Relaxed structures from a DFT study of Si on P's site at the perfect screw dislocation in InP (F-43m)

They can include metastable forms and reference structures, such as a clean host or a free molecule. Learned potentials proposed many of the starting structures, and made any amorphous part.

The defect in the dipole's cell (In288P287Si, charge +1), relaxed in r2SCAN:
576
Lattice="22.1075 -20.4519 2.0873 21.4886 20.4519 -2.0897 0 0 16.707" pbc="T T T"
In 31.323 10.65 -1.03
P 14.403 9.712 -0.79
P 28.898 9.853 -0.798
In 14.393 7.157 -0.698
P 26.487 6.448 -0.605
P 21.649 9.807 -0.57
In 16.806 10.589 -0.634
In 24.056 10.683 -0.616
P 16.806 13.146 -0.605
In 26.462 14.113 -0.645
P 19.251 6.375 -0.54
In 21.654 7.253 -0.522
P 24.053 13.239 -0.545
In 19.209 14.024 -0.513
In 19.275 3.824 -0.378
P 19.189 16.577 -0.354
In 21.587 17.463 -0.332
In 17.099 0.403 -0.04
In 42.377 0.419 0.021
In 24.166 0.459 -0.037
P 21.502 20.008 -0.033
In 6.027 0.498 0.104
P 26.764 -3.79 0.43
In 14.7 -3.075 0.415
P 5.919 3.036 0.415
In 37.431 3.767 0.435
In 29.185 -2.935 0.513
P 35.027 2.857 0.609
P 12.349 -4.046 0.738
In 8.328 3.846 0.68
In 12.287 -6.563 0.816
P 8.331 6.413 0.787
P 31.63 -7.223 0.872
In 32.56 7.229 0.904
P 10.752 9.771 1.026
P 32.55 9.788 1.021
In 10.748 7.205 1.137
P 9.839 -7.247 1.179
In 34.033 -6.387 1.24
P 30.122 6.474 1.249
P 33.985 -3.797 1.332
In 30.052 3.938 1.308
In 13.177 10.575 1.256
In 27.689 10.712 1.317
P 13.231 2.886 1.383
P 15.619 6.331 1.424
P 27.696 13.271 1.408
P 11.153 -0.615 1.522
In 18.025 7.201 1.533
In 25.269 7.293 1.491
P 18.022 9.758 1.468
P 25.277 9.847 1.462
In 20.427 10.633 1.52
In 15.584 14.001 1.465
P 4.947 -3.782 1.637
In 36.417 -3.02 1.63
In 7.345 -2.875 1.56
P 27.684 3.064 1.643
In 15.627 3.774 1.588
P 22.869 6.411 1.575
P 20.421 13.189 1.572
In 22.826 14.066 1.562
P 20.489 2.965 1.742
In 22.881 3.858 1.731
P 22.796 16.618 1.736
P 36.229 -0.465 1.95
In 13.46 0.379 2.007
In 27.703 0.542 2.023
P 18.197 -0.471 2.117
P 25.36 -0.411 2.093
In 20.582 0.422 2.069
In 38.68 0.386 2.074
In 2.39 0.458 2.077
P 7.243 -0.355 2.168
P 20.811 -17.485 2.398
In 23.212 -16.598 2.409
P 23.109 -3.832 2.404
In 18.281 -3.019 2.391
P 15.884 -3.896 2.528
In 25.509 -2.955 2.467
P 38.652 2.926 2.491
In 4.721 3.876 2.521
P 23.184 -14.043 2.563
In 18.339 -13.252 2.6
In 25.591 -13.177 2.646
In 20.74 -9.821 2.615
P 20.73 -7.263 2.563
In 23.136 -6.39 2.576
P 15.927 -14.124 2.699
P 18.331 -10.694 2.665
P 25.59 -10.615 2.676
P 28.002 -7.18 2.735
In 15.894 -6.45 2.665
P 30.441 -3.753 2.744
In 11.039 -3.019 2.697
In 27.998 -9.745 2.821
P 9.555 3.123 2.84
In 33.849 3.777 2.795
In 13.487 -9.857 2.879
P 13.488 -7.304 2.919
In 30.425 -6.347 2.919
P 33.78 6.338 2.94
In 9.489 0.587 3.089
In 31.332 10.672 3.147
P 35.291 -7.32 3.303
In 8.628 -6.328 3.312
P 31.369 3.12 3.348
P 11.986 6.341 3.276
In 11.989 3.77 3.396
In 28.893 7.309 3.362
P 14.388 9.75 3.387
P 28.906 9.86 3.381
P 8.665 -3.757 3.513
In 32.829 -3.093 3.529
In 14.396 7.188 3.48
In 16.8 10.603 3.539
In 26.459 14.103 3.527
P 19.241 6.356 3.638
P 26.487 6.458 3.579
P 21.645 9.796 3.607
In 24.05 10.675 3.563
P 16.795 13.162 3.565
P 24.051 13.229 3.63
P 37.68 -3.891 3.682
P 16.853 2.914 3.724
In 26.473 3.913 3.739
In 21.644 7.241 3.657
In 19.203 14.033 3.663
In 40.083 -3.015 3.827
In 3.708 -2.948 3.77
P 24.094 3.007 3.839
In 19.256 3.8 3.804
P 19.175 16.589 3.822
In 21.576 17.473 3.848
P 39.999 -0.465 4.092
In 16.894 0.379 4.143
In 31.072 0.782 4.13
P 21.474 20.02 4.147
P 3.542 -0.415 4.154
P 21.796 -0.446 4.168
P 28.896 -0.41 4.164
In 35.288 0.408 4.214
In 42.394 0.421 4.151
In 5.913 0.456 4.243
In 24.162 0.463 4.152
P 14.457 -0.491 4.253
P 24.428 -17.449 4.478
In 19.577 -16.649 4.507
P 19.496 -3.876 4.488
In 21.891 -2.992 4.471
In 19.518 -6.43 4.648
P 26.731 -3.794 4.613
In 14.634 -3.035 4.59
P 5.946 3.018 4.593
In 37.448 3.785 4.634
P 19.553 -14.091 4.673
P 26.803 -14.02 4.74
In 21.962 -13.213 4.657
P 21.954 -10.654 4.706
P 17.115 -7.304 4.738
P 24.355 -7.224 4.685
In 29.144 -2.963 4.75
In 14.717 -13.281 4.825
In 17.12 -9.859 4.768
In 24.365 -9.785 4.751
In 26.764 -6.36 4.793
P 33 -0.659 4.832
P 35.038 2.901 4.835
In 29.212 -13.174 4.929
P 14.712 -10.73 4.923
P 29.21 -10.617 4.926
P 12.194 -3.778 4.887
In 8.328 3.961 4.902
In 12.231 -6.37 4.985
P 8.317 6.494 4.978
P 31.638 -7.255 5.05
In 32.56 7.221 5.08
In 31.632 -9.819 5.161
P 10.754 9.784 5.206
P 32.547 9.78 5.191
In 10.756 7.22 5.312
P 9.833 -7.216 5.36
In 34.091 -6.581 5.403
P 30.126 6.453 5.422
P 34.155 -4.053 5.496
In 30.081 3.92 5.544
In 13.178 10.579 5.468
In 27.677 10.708 5.491
P 13.213 2.823 5.593
P 15.61 6.307 5.594
P 18.018 9.754 5.636
P 25.269 9.842 5.642
P 27.677 13.26 5.589
In 7.368 -2.922 5.711
In 18.015 7.193 5.706
In 25.264 7.29 5.676
In 20.424 10.634 5.693
P 20.423 13.192 5.741
In 15.591 13.983 5.66
In 22.83 14.073 5.735
P 4.955 -3.797 5.807
In 36.516 -3.077 5.803
P 27.696 3.034 5.819
In 15.612 3.743 5.773
P 22.865 6.408 5.753
P 20.489 2.964 5.918
In 22.881 3.856 5.915
P 22.809 16.627 5.904
In 9.464 0.549 6.039
P 18.194 -0.483 6.215
P 36.576 -0.533 6.166
In 20.573 0.418 6.212
In 27.699 0.499 6.234
P 7.125 -0.416 6.296
P 25.341 -0.415 6.275
In 38.915 0.402 6.253
In 2.379 0.458 6.285
In 13.354 0.341 6.439
In 18.266 -3.026 6.549
P 20.806 -17.488 6.567
In 23.207 -16.606 6.578
P 23.102 -3.836 6.592
P 23.183 -14.051 6.736
P 20.728 -7.263 6.747
P 15.871 -3.911 6.66
In 25.499 -2.955 6.663
P 38.69 2.926 6.669
In 4.717 3.875 6.671
In 18.34 -13.247 6.78
In 25.59 -13.18 6.823
In 20.739 -9.821 6.796
In 15.889 -6.464 6.824
In 23.134 -6.393 6.759
P 15.928 -14.113 6.895
P 18.33 -10.69 6.85
P 25.581 -10.623 6.851
P 27.987 -7.215 6.907
P 30.422 -3.827 6.905
In 13.482 -9.863 7.016
In 27.995 -9.776 6.994
P 13.476 -7.308 7.014
P 9.543 2.983 6.97
In 33.742 3.776 7.02
In 30.407 -6.394 7.093
In 11.043 -3.129 7.129
P 32.993 -0.667 7.07
P 33.768 6.341 7.125
In 31.321 10.648 7.324
P 11.97 6.333 7.448
In 8.606 -6.35 7.503
In 32.861 -3.191 7.487
P 31.336 2.952 7.541
In 11.94 3.768 7.547
In 28.883 7.307 7.53
P 28.895 9.853 7.549
P 35.287 -7.317 7.554
P 11.151 -0.615 7.613
P 14.404 9.708 7.559
P 8.614 -3.794 7.726
In 14.393 7.153 7.653
In 16.807 10.586 7.718
In 24.051 10.688 7.74
P 16.809 13.142 7.748
In 26.458 14.118 7.707
P 19.248 6.375 7.815
P 26.485 6.435 7.751
In 21.65 7.254 7.834
P 21.645 9.809 7.784
P 24.049 13.243 7.81
In 19.211 14.022 7.841
P 37.688 -3.915 7.906
In 3.722 -2.932 7.938
P 16.882 2.929 7.906
In 26.495 3.884 7.924
In 40.084 -3.026 8.023
P 24.099 3.002 8.019
In 19.273 3.824 7.979
P 19.194 16.575 8.002
In 21.591 17.464 8.022
In 35.206 0.346 8.157
P 40.022 -0.481 8.345
P 3.627 -0.395 8.33
P 21.755 -0.439 8.349
P 28.907 -0.431 8.312
In 17.099 0.402 8.315
In 24.138 0.457 8.334
P 21.508 20.009 8.319
P 14.769 -0.537 8.404
In 42.4 0.421 8.363
In 6.027 0.498 8.456
In 21.869 -2.986 8.647
In 31.25 0.534 8.558
P 24.421 -17.447 8.654
In 19.6 -16.632 8.688
P 19.471 -3.869 8.662
P 19.564 -14.081 8.849
In 21.971 -13.21 8.832
In 19.504 -6.425 8.825
P 26.743 -3.812 8.786
In 14.699 -3.076 8.768
P 5.919 3.036 8.768
In 37.421 3.753 8.794
P 26.806 -14.02 8.917
P 21.958 -10.655 8.882
In 17.105 -9.852 8.947
In 24.367 -9.788 8.93
P 17.096 -7.293 8.918
P 24.357 -7.23 8.862
In 29.152 -2.944 8.902
In 14.7 -13.26 9.01
In 26.766 -6.369 8.967
P 35.015 2.829 8.973
In 8.328 3.843 9.034
In 29.208 -13.154 9.14
P 14.687 -10.698 9.1
P 29.214 -10.599 9.116
P 12.348 -4.048 9.091
P 8.33 6.41 9.141
P 31.638 -7.235 9.233
In 12.286 -6.564 9.169
In 31.643 -9.804 9.346
In 32.555 7.235 9.261
P 10.752 9.764 9.382
P 32.551 9.793 9.374
P 9.838 -7.248 9.531
In 10.748 7.2 9.492
In 34.048 -6.42 9.596
In 30.128 3.946 9.64
P 30.119 6.482 9.583
In 13.179 10.562 9.61
P 34.035 -3.834 9.691
P 13.23 2.886 9.737
In 27.685 10.719 9.663
P 15.617 6.332 9.779
In 25.27 7.293 9.842
P 18.019 9.759 9.824
P 25.276 9.848 9.813
P 27.695 13.276 9.758
In 15.587 13.99 9.824
In 7.343 -2.874 9.914
P 11.152 -0.615 9.875
In 15.626 3.774 9.942
P 22.868 6.411 9.928
In 18.022 7.202 9.888
In 20.424 10.635 9.875
P 20.417 13.191 9.929
In 22.822 14.069 9.919
P 4.944 -3.778 9.991
In 36.466 -3.05 9.982
P 27.746 3.013 9.987
P 20.489 2.966 10.098
In 22.882 3.858 10.089
P 22.792 16.62 10.096
P 36.331 -0.5 10.3
P 25.352 -0.417 10.444
In 13.46 0.379 10.361
In 20.577 0.423 10.432
In 38.752 0.387 10.419
In 2.395 0.458 10.429
In 27.729 0.453 10.385
P 18.193 -0.471 10.475
P 7.24 -0.354 10.523
P 20.815 -17.485 10.75
In 18.28 -3.019 10.747
In 23.215 -16.597 10.762
P 23.099 -3.839 10.756
In 25.497 -2.957 10.822
P 38.663 2.924 10.843
P 23.184 -14.043 10.916
P 20.725 -7.268 10.916
In 23.131 -6.394 10.929
P 15.882 -3.896 10.883
In 4.722 3.876 10.875
In 18.334 -13.259 10.954
In 25.592 -13.178 10.999
P 18.327 -10.7 11.019
P 25.589 -10.617 11.029
In 20.735 -9.826 10.968
In 15.893 -6.45 11.02
In 11.039 -3.019 11.05
P 15.922 -14.136 11.057
P 28.005 -7.186 11.086
P 30.472 -3.763 11.078
In 13.488 -9.855 11.234
In 27.998 -9.747 11.176
P 9.554 3.122 11.194
In 33.8 3.785 11.171
P 13.489 -7.303 11.273
In 30.426 -6.341 11.274
P 33.79 6.35 11.291
In 9.487 0.587 11.443
In 31.321 0.593 11.454
In 31.332 10.68 11.498
P 11.985 6.34 11.632
P 35.297 -7.339 11.662
In 8.628 -6.326 11.664
P 31.36 3.13 11.71
In 28.89 7.325 11.695
P 14.386 9.75 11.748
P 28.904 9.874 11.725
In 11.988 3.769 11.751
In 14.395 7.188 11.836
P 8.665 -3.755 11.865
In 32.877 -3.065 11.85
P 26.493 6.446 11.919
In 16.798 10.603 11.898
In 24.051 10.675 11.915
P 16.791 13.162 11.93
In 26.459 14.102 11.881
In 26.504 3.893 12.045
P 19.241 6.358 11.993
In 21.644 7.242 12.01
P 21.645 9.798 11.96
P 24.051 13.23 11.984
In 19.198 14.034 12.022
P 37.69 -3.907 12.052
In 3.705 -2.947 12.128
P 16.851 2.916 12.078
In 40.086 -3.02 12.186
P 24.111 3.009 12.187
In 19.254 3.802 12.157
P 19.167 16.59 12.188
In 21.569 17.474 12.209
P 40.021 -0.47 12.456
P 3.538 -0.414 12.512
P 21.805 -0.444 12.526
P 29.085 -0.342 12.475
In 16.892 0.381 12.5
In 35.344 0.374 12.529
In 42.408 0.421 12.509
In 24.173 0.465 12.502
P 21.468 20.02 12.515
P 14.456 -0.489 12.608
In 5.91 0.456 12.599
P 24.429 -17.45 12.831
P 19.499 -3.874 12.843
In 21.895 -2.991 12.825
In 19.583 -16.646 12.86
P 26.754 -3.783 12.948
In 14.635 -3.033 12.944
P 33.045 -0.651 12.867
P 5.945 3.018 12.948
P 19.557 -14.089 13.026
In 21.965 -13.21 13.01
P 24.36 -7.219 13.035
In 19.521 -6.428 13.002
In 29.159 -2.888 13.04
In 37.452 3.785 12.987
P 26.803 -14.022 13.094
P 21.956 -10.651 13.059
In 17.124 -9.855 13.122
In 24.366 -9.78 13.103
P 17.118 -7.301 13.092
In 26.77 -6.348 13.138
In 14.721 -13.275 13.181
P 12.195 -3.775 13.24
P 35.054 2.883 13.165
In 29.211 -13.176 13.283
P 14.717 -10.723 13.276
P 29.208 -10.62 13.28
In 12.232 -6.367 13.338
In 8.327 3.961 13.256
P 8.316 6.494 13.332
P 31.636 -7.26 13.402
In 32.558 7.239 13.42
In 31.629 -9.819 13.514
P 32.551 9.796 13.542
P 10.752 9.786 13.561
P 9.834 -7.209 13.713
In 10.755 7.223 13.667
In 34.089 -6.587 13.756
P 34.144 -4.079 13.842
In 30.084 3.965 13.798
P 30.117 6.499 13.758
In 13.174 10.584 13.828
In 27.681 10.704 13.844
P 13.213 2.824 13.948
P 27.679 13.257 13.943
P 15.61 6.309 13.95
In 25.272 7.285 14.014
P 18.019 9.754 13.993
P 25.273 9.839 13.991
In 20.425 10.634 14.047
In 15.579 13.994 14.021
In 7.367 -2.921 14.065
In 15.611 3.745 14.128
P 22.87 6.409 14.103
In 18.015 7.194 14.061
P 20.424 13.191 14.097
In 22.831 14.071 14.089
P 4.955 -3.798 14.162
In 36.489 -3.078 14.155
P 27.714 3.055 14.155
P 20.492 2.965 14.268
In 22.885 3.857 14.254
P 22.808 16.626 14.259
In 9.463 0.55 14.394
P 36.58 -0.539 14.532
In 27.753 0.51 14.483
P 18.199 -0.48 14.569
P 25.393 -0.408 14.613
In 20.579 0.42 14.566
In 38.909 0.391 14.61
In 2.374 0.456 14.646
P 7.124 -0.416 14.65
In 13.353 0.342 14.793
P 20.809 -17.487 14.921
In 23.209 -16.605 14.932
P 23.119 -3.827 14.943
In 18.27 -3.023 14.904
P 15.875 -3.907 15.014
In 25.524 -2.952 14.999
P 38.694 2.923 15.02
In 4.716 3.875 15.025
P 23.183 -14.05 15.09
In 18.346 -13.243 15.134
In 20.744 -9.815 15.15
P 20.736 -7.257 15.1
In 23.143 -6.385 15.109
P 15.936 -14.11 15.247
In 25.59 -13.18 15.177
P 18.335 -10.685 15.204
P 25.579 -10.624 15.204
In 15.893 -6.459 15.178
P 30.404 -3.831 15.213
Si 32.994 -0.644 15.163
In 27.99 -9.777 15.346
P 27.978 -7.218 15.255
P 9.543 2.983 15.324
In 33.802 3.805 15.334
In 13.486 -9.853 15.367
P 13.48 -7.299 15.367
In 30.393 -6.385 15.433
In 11.044 -3.128 15.482
P 33.775 6.365 15.465
In 32.829 -3.122 15.793
P 11.97 6.335 15.802
P 35.278 -7.313 15.917
In 8.607 -6.349 15.857
In 31.004 0.694 15.875
P 31.317 3.174 15.882
In 11.94 3.77 15.901
In 28.892 7.306 15.886
P 11.151 -0.614 15.967
P 8.615 -3.793 16.08
In 26.478 3.901 16.233
P 37.66 -3.904 16.272
In 3.722 -2.934 16.294
P 16.884 2.93 16.258
In 40.059 -3.024 16.384
P 24.095 3.004 16.364
In 35.076 0.357 16.471
P 39.993 -0.479 16.721
P 3.626 -0.397 16.687
P 21.777 -0.434 16.697
P 28.914 -0.387 16.708
P 14.77 -0.536 16.757
P 24.42 -17.447 17.009
In 19.599 -16.631 17.04
P 19.482 -3.863 17.015
In 21.882 -2.982 16.997
P 19.568 -14.079 17.203
In 21.974 -13.206 17.185
P 21.963 -10.649 17.236
P 24.365 -7.22 17.216
In 19.51 -6.42 17.178
P 26.806 -14.019 17.271
In 17.112 -9.845 17.3
In 24.371 -9.78 17.283
P 17.102 -7.287 17.271
In 26.775 -6.355 17.316
In 14.709 -13.245 17.358
In 29.208 -13.151 17.493
P 14.693 -10.685 17.452
P 29.213 -10.595 17.469
In 31.64 -9.795 17.698
